DFT results

- Na2GeO3 (P31): r²SCAN formation energy -1.9 eV per atom
- In2PdSr (130) surface (Cmcm): r²SCAN work function 3.5 eV
- Al4Sc6N3 (P4/mmm): r²SCAN (remark: the magnetic order is undecided) magnetic moment 0.0 μB per atom
- GaIr4Sc5 (100) surface (Pmma): r²SCAN surface energy 1.8 J/m²